compound	system	method	remark	reactive adsorption energy from the gas (negative if exothermic) [eV]
CF2 on α-cristobalite SiO2 (101) with 4.9 NH2 per square nanometre	coverage 0.61 per nm², reacted: CH2NF2 (with NH2 from the surface, on Si)	HSE06-D3//r2SCAN+rVV10	not checked against measurements; the surface is metastable, as it has a lower form; other products may be lower	-2.10